amorphous InGaO_x (In/Ga = 1/2), In atom (bonded to 5 O at 2.05 to 2.55 Å), defect-free, quenched sample 8 by r²SCAN with semicore states (remark: such values missed their lab check, which had only other elements; a learned potential made the glass) -> quadrupole coupling C_Q of ¹¹⁵In -322 MHz
amorphous Ga-Zn oxide (Ga:Zn = 1:1), O atom (bonded to 4 Zn; 3.21 Å from the defect) at an O vacancy (charge 0; the missing O was bonded to 1 Ga and 3 Zn; nearest metals Zn at 1.6 Å, Ga at 1.6 Å, Zn at 1.8 Å, Ga at 3.0 Å and Zn at 3.0 Å) by r²SCAN (remark: not checked against measurements; a learned potential made the glass; with the core hole its sign may differ) -> initial-state O 1s binding-energy shift (relative to its element's mean in the defect-free film) -0.50 eV, initial-state O 1s binding-energy shift (relative to the same atom without the defect) -0.18 eV
bare tetragonal SrTiO3(001), SrO-ended, ordered monolayer of the sulfonic acid C8H18O3S (R-SO3H → RSO3* + H*, R = octyl, H* on a surface anion), 3.3 molecules per nm², 1 per cell by rev-vdW-DF2 -> number of gauche bonds in the tails 0 per cell, mean number of bonds to the surface 4 per molecule, mean bond length from the molecule's O to the surface's Sr 2.72 Å
Ge at the (21-31) TB in hcp Ru, one solute atom per 0.93 nm² by PBEsol (remark: only its sign in r2SCAN was checked against measurements) -> Rice-Wang change in the work of separation per solute atom (negative if embrittling) (solute left where the cleavage finds it) -1.33 eV
rock-salt AlN co-doped with 16.7 at.% Mg and 16.7 at.% Ge (cation basis), stress-free, one quasi-random Al32Mg8Ge8N48 cell by r²SCAN+rVV10 -> volume per cation site 17.18 Å³
amorphous GaZnO_x (Ga/Zn = 1/2), O atom (bonded to 1 Ga and 2 Zn; 3.73 Å from the defect) at interstitial H (charge -1; as a hydroxyl; nearest metals Zn at 2.4 Å, Zn at 2.4 Å, Zn at 2.4 Å, Zn at 2.7 Å and Ga at 2.9 Å) by HSE06 on r²SCAN geometries (remark: such values missed their lab check; a learned potential made the glass; it may ionize in a larger cell; metals trap two of the electrons, and in HSE06 such forms are almost never as stable as charge +1; includes a lasting rearrangement of the glass) -> quadrupole coupling C_Q of ¹⁷O -4.64 MHz
yttrium- and hydrogen-doped Hf0.5Zr0.5O2 in the nonpolar Pbcn o-phase (3.12% of cation sites and 1.56% of anion sites, respectively), stress-free, one quasi-random Zr16Hf15YO63H cell by r²SCAN+rVV10 -> effective coordination number of O 2.9, mean bond length of O 2.089 Å, effective coordination number of H 2.9, mean bond length of H 2.137 Å
the gas-phase ligand exchange Ru(dmpd)2 + AlCl3 → Ru(dmpd)Cl + Al(dmpd)Cl2, dmpd: 2,4-dimethylpentadienyl by transition-state theory with Eckart tunneling on PBE0-D3(BJ)//ωB97X-D3(BJ) (remark: not checked against measurements; in ωB97M-V at 300 °C it's limited by the products' separation, so only an upper bound; overstated, as the saddle lies below the reactants) -> log10 of the rate constant in cm³ molecule⁻¹ s⁻¹ (100 °C, high-pressure limit) -24.1, log10 of the rate constant in cm³ molecule⁻¹ s⁻¹ (200 °C, high-pressure limit) -20.5, log10 of the rate constant in cm³ molecule⁻¹ s⁻¹ (300 °C, high-pressure limit) -18.2, log10 of the rate constant in cm³ molecule⁻¹ s⁻¹ (400 °C, high-pressure limit) -16.6
unsupported (101) nanosheet comprising 6 cationic layers of t-ZrO2 (P42/nmc), indexed on a 3.6 × 3.6 × 5.2 Å cell, bare, doped with 2 Sc for Zr and 1 O vacancy per 45 Å² cell, dopants in the second cation layer by LDA on r²SCAN+rVV10 geometries (remark: not checked against measurements; the doped film is only metastable) -> solution energy (taking up bixbyite Sc2O3 and giving off monoclinic ZrO2) 0.092 eV per Sc, change on doping in the vacuum-level step (face near the dopants minus far face) -0.85 eV
adsorbed Al(Me-amd)Cl2 on RuAl(110) with Al/Ru termination, Me-amd: N,N'-dimethylacetamidinate by optB88-vdW//rev-vdW-DF2 (remark: the same calculation in rev-vdW-DF2 missed its lab check) -> adsorption energy (negative if bound) -2.15 eV, formation energy (against Al(s), CH4(g), NH3(g), HCl(g) and H2(g)) -1.56 eV
amorphous Ga-Zn oxide (Ga:Zn = 2:1), O atom (neighbours Ga at 1.81 Å (which has 4 O), Zn at 1.88 Å (4 O), Ga at 1.88 Å (3 O); 2.51 Å from the defect) at an O vacancy with one H 3.0 Å away (charge 0; as H on metal; the missing O was bonded to 2 Ga and 2 Zn; the metals nearest to the vacant site are Ga at 1.9 Å, Zn at 2.1 Å, Ga at 2.1 Å, Zn at 3.2 Å and Ga at 3.2 Å) by r²SCAN (remark: not checked against measurements; a learned potential made the glass; this form is never the stable one in HSE06) -> isotropic ¹⁷O hyperfine coupling -21.8 MHz, principal ¹⁷O hyperfine value (smallest in size) -14.5 MHz, principal ¹⁷O hyperfine value (middle in size) -14.8 MHz, principal ¹⁷O hyperfine value (largest in size) -36.0 MHz
amorphous In-Ga oxide (In:Ga = 3:1), O atom (neighbours Ga at 1.93 Å (which has 4 O), In at 2.20 Å (5 O), In at 2.37 Å (5 O), In at 2.42 Å (6 O); 3.18 Å from the defect) at an O vacancy (charge 0; the missing O was bonded to 2 In and 2 Ga; nearest metals Ga at 1.7 Å, In at 2.3 Å, Ga at 2.4 Å, In at 2.5 Å and Ga at 3.5 Å), 1 eV broadening, energy scale calibrated to ZnO's measured peak by r²SCAN with a full core hole (remark: not checked against measurements; a learned potential made the glass; the structure isn't a minimum in HSE06; it may ionize in a larger cell) -> peak cross-section of the O K-edge absorption (1st of 2 peaks) 1.55 Mb, peak cross-section of the O K-edge absorption (2nd of 2 peaks) 0.70 Mb
diffusion of the interstitial H along the coincidence interface of Si-terminated CoSi2(111) with Si-terminated 3C-SiC(111), matched at 9:13 surface cells, rotated by 13.9°, SiC strained by 1.5% and 1.5% by PBEsol (remark: the same calculation in r2SCAN missed its lab check; an idealized interface) -> segregation energy from the same defect in bulk CoSi2 (negative if bound) -0.83 eV
the reaction Al(CH3O)(CH3)* → Al(CH3)* + CH3O* on Al-terminated D023-ZrAl3(110) by harmonic transition-state theory on rev-vdW-DF2 (remark: this method missed its lab check on barriers) -> log10 of the forward rate constant in s⁻¹ (200 °C) 6.0, log10 of the forward rate constant in s⁻¹ (300 °C) 7.1, log10 of the forward rate constant in s⁻¹ (400 °C) 7.8, log10 of the backward rate constant in s⁻¹ (300 °C, per site at unit coverages) 8.2
wurtzite GaN (P63mc), Al on Ga's site next to Zn on Ga's site, charge -1, atom: Zn with 4 N at 2.02 to 2.03 Å, part of the defect by HSE06 ΔSCF on r²SCAN geometries (remark: such values missed their lab check, which had only other elements) -> core-level Zn 2p binding-energy shift (relative to Zn on Ga's site at charge -1) 0.04 eV
a-SiO2 surface with 4.1 Si-CH3 moieties per nm², one impact of a neutral 15 eV Ar atom, incident along the normal, on a line that passes 0.98 Å from H 1.2 Å above the top and 1.54 Å from H 1.4 Å above the top, slab at 0 K, at the moment of the greatest force on the projectile by PBEsol on r²SCAN geometries (remark: not checked against measurements; one trajectory, not a mean; a learned potential made the glass) -> potential energy (relative to the slab at rest and the projectile far away) 5.06 eV
cleavage of the Zr–O bond by H3PO4 in water for the Zr(OH)2F-OZr(OH)3 cluster model of ZrO2, 3 further explicit waters, etchant at 1 mol/L, a path on which the metal first binds the new group by ωB97M-V/SMD//B3LYP-D4 (remark: this method missed its lab check; includes the metal's uptake of water; the metal may hold too few waters; forms with a further bridge, which can be much lower, were left out) -> Gibbs energy of the reactant complex relative to the separated reactants (25 °C) -91.6 kJ/mol, Gibbs energy of the first transition state relative to the separated reactants (Zr-O forms, 25 °C) -91.4 kJ/mol, Gibbs energy of the first intermediate relative to the separated reactants (with the bond whole and a new group other than water on the metal, 25 °C) -133.0 kJ/mol, Gibbs energy of the second transition state relative to the separated reactants (H transfer, 25 °C) -114.6 kJ/mol, Gibbs energy of the second intermediate relative to the separated reactants (with the bond whole and a new group other than water on the metal, 25 °C) -124.9 kJ/mol, Gibbs energy of the third transition state relative to the separated reactants (Zr-O breaks, 25 °C) -89.7 kJ/mol
reaction Al(iPr-amd)(C2H5)* → Al(C2H5)* + iPr-amd* on Al/Cu-terminated θ-CuAl2(101), iPr-amd: N,N'-diisopropylacetamidinate by rev-vdW-DF2 (remark: this method missed its lab check; a much lower path may exist; DFT didn't follow the whole path) -> activation barrier from the adsorbed reactant 1.21 eV
SiOₓ (amorphous, x = 1.5, cell formula Si44O66), reaction Si-O + H2 → Si-H + H-O of one molecule with one Si-O bond, at one 1.6 Å bond picked as typical, with the attacked Si bonded to 4 O, and the leaving O to 2 Si at an angle of 156° to the bond, in the product by r²SCAN+rVV10 (remark: the glass is a bond-switching model; the attacked bond doesn't fully break) -> distance from the attacked Si to the leaving O 2.00 Å, distance from the attacked Si to the molecule's attacking H 1.48 Å, distance from the molecule's attacking H to the transferred H 3.11 Å, distance from the leaving O to the transferred H 0.99 Å
an In vacancy near the interface of Al2O3 on In-terminated InP(001), 1.2 Å into the InP from interface 1, the upper cation-terminated (001) face of InP against Al2O3, at a site bonded to 2 O + 2 P by HSE06 (remark: one site in one model; this method missed its lab check) -> effective correlation energy U (charge -2) -0.11 eV
θ-Al2O3 (C2/m), Hf on Al's site, charge 0, spin 1/2, on the Al site with 6 O at a mean 1.93 Å, about Cs symmetry by r²SCAN on HSE06 geometries -> net spin on all the Al atoms 0.22 electrons, net spin on all the Hf atoms 0.42 electrons, net spin on all the O atoms 0.36 electrons
bare Cu(111), N atom (bonded to 3 C, and to Cu of the surface) of intact adsorbed (3-dimethylaminopropyl)dimethylindium, coverage 1.14 per nm² by r²SCAN ΔSCF on r²SCAN+rVV10 geometries (remark: its lab check passed, but had no case like this; partly dissociated, with a bond stretched by over 18%; at best metastable, as a reacted form is lower) -> core-level N 1s binding energy (from the Fermi level, calibrated to one measured line) 399.54 eV
clean monoclinic HfO2(-111) surface, ligand transfer O* + SiF4 → O-SiF3* + F*, which hands F to a top Hf atom (originally bonded to 6 O), 1.31 nm² cell by HSE06-D3(BJ)//r²SCAN+rVV10 (remark: not checked against measurements) -> adsorption energy before reaction (negative if bound) -2.00 eV, reaction energy (from the separated reactants to the product) -2.01 eV, reaction energy (from the separated reactants to the product, at the best site found) -2.14 eV
silicon nitride wet-etch step in which H2O cleaves the Si-N bond of the model cluster SiF3-NHSiH3 in aqueous solution, no further explicit waters, etchant at 1 mol/L, associative path by LC-ωPBE-D3(BJ)/SMD//B3LYP-D4 (remark: this method missed its lab check; the change with temperature is unreliable; ωB97M-V's Si-N barriers are far below those from measured etch rates) -> log10 of the Eyring rate per bond in s⁻¹ (80 °C, in pure water) -3.0, log10 of the Eyring rate per bond in s⁻¹ (160 °C, in pure water) -0.9
AlH2(EtCp) adsorbed on Al-terminated NiAl(100) by optB88-vdW//rev-vdW-DF2 (remark: the same calculation in rev-vdW-DF2 missed its lab check; an adsorbate's ring lies on the surface, and has nearly left its metal) -> adsorption energy (negative if bound) -3.52 eV, formation energy (against Al(s), CH4(g) and H2(g)) 4.02 eV
initially bare W(110), then modified (added H: 1.2 per nm²), recoil ejection of H from the surface, kick along the outward normal to the H atom, which has 3 H-W bonds to the surface and is outermost, 0.85 nm² cell at 0 K, one trajectory after a recoil of 3.276 eV by r²SCAN molecular dynamics -> rise of the H (at 2.21 fs) 0.54 Å, rise of the H (at 4.79 fs) 1.07 Å, rise of the H (at 8.27 fs) 1.58 Å, rise of the H (at 12.52 fs) 2.01 Å, rise of the H (at 19.65 fs) 2.51 Å
elementary step SiCl2* → SiCl* + Cl* at the Co/Si-terminated (110) surface of CoSi2 by harmonic transition-state theory on RPBE//rev-vdW-DF2 -> log10 of the forward rate constant in s⁻¹ (200 °C) 9.2, log10 of the forward rate constant in s⁻¹ (300 °C) 9.8, log10 of the forward rate constant in s⁻¹ (400 °C) 10.3, log10 of the backward rate constant in s⁻¹ (300 °C, per site at unit coverages) 5.8, log10 of the reaction probability per collision from the gas (300 °C) 0.0
orthorhombic hafnium disilicide (Cmcm, No. 63), freestanding [001]-oriented nanowire, 0.41 nm in diameter,, 3 atoms per repeat, as HfSi2, 300 K, current along the wire by RPBE on rescaled r²SCAN geometries (remark: not checked against measurements; functionals differ widely on its moments; another spin state competes) -> ballistic conductance 2.17 G₀, ballistic conductance per cross-sectional area 1.23 ×10¹⁵ S/m², ratio to the bulk's ballistic conductance per area 2.88, ratio to the bulk's conductivity (at the same constant relaxation time) 1.87, share of the ballistic conductance in the majority spin channel 54 %
a shorted capacitor of wurtzite Al0.67Sc0.33N (0001) between Ti-ended TiN(111) electrodes, 8 cation planes thick, ordered alloy with zigzag chains of the rarer cation, rock-salt TiN strained to fit the film, single domain, with Al in place of the metal of the electrode's first plane at its top interface, polarized away from the top interface by LDA on r²SCAN+rVV10 geometries (remark: the same calculation in HSE06 missed its lab check; the electrode is strained by up to 5.6%; an interface reacted) -> electron barrier (interface that the polarization points away from) 0.33 eV, electron barrier (interface that the polarization points toward) 1.39 eV, hole barrier (interface that the polarization points away from) 2.43 eV, hole barrier (interface that the polarization points toward) 1.37 eV
Pt(001)/BaTiO3(001)/SrRuO3(001) capacitor, listed top to bottom, with SrO-ended SrRuO3 and tetragonal P4mm BaTiO3, in short circuit, 17 cation planes thick, ending in TiO2, cubic perovskite SrRuO3 and fcc Pt strained to fit the film, abrupt single-domain model, polarized away from the top interface, reached by spontaneous reversal from the opposite polarity, at the interface that the polarization points away from by r²SCAN+rVV10 (remark: not checked against measurements) -> areal density of contacts from the film's O to the electrode's Pt 12.7 per nm², shortest length of contacts from the film's O to the electrode's Pt 2.11 Å, mean length of contacts from the film's O to the electrode's Pt 2.11 Å, areal density of contacts from the film's Ti to the electrode's Pt 25.4 per nm², shortest length of contacts from the film's Ti to the electrode's Pt 2.93 Å, mean length of contacts from the film's Ti to the electrode's Pt 2.93 Å
an As vacancy near the interface of Al2O3 on Ga-terminated GaAs(001), 1.7 Å into the GaAs from interface 1, the upper cation-terminated (001) face of GaAs against Al2O3, at a site bonded to 4 Ga by r²SCAN (remark: one site in one model; shallow levels aren't counted; the defect moves or rebonds away from this site; includes a wider rearrangement of the stack; a lower state of another sort isn't counted) -> stable charge with the Fermi level at the VBM of GaAs 1 e, stable charge with the Fermi level at the CBM of GaAs -3 e
ordered Hf0.5Zr0.5O2 (Pc, No. 7), Cr replacing Hf, polar orthorhombic phase, Hf and Zr in alternate (001) planes, charge -1, spin 3/2, about C1 symmetry, nucleus: O with 1 Cr at 1.94 Å and 2 Zr at 2.02 to 2.17 Å, 1.94 Å from the atom with the most spin by HSE06 -> principal ¹⁷O hyperfine value (smallest in size) -0.05 MHz, principal ¹⁷O hyperfine value (middle in size) 0.61 MHz, principal ¹⁷O hyperfine value (largest in size) 6.21 MHz, core-polarization part of the isotropic ¹⁷O hyperfine coupling -0.16 MHz